Calculated properties

r2SCAN gives BaSbF7 in P-1, #2 a static dielectric constant ε0 of 7.7.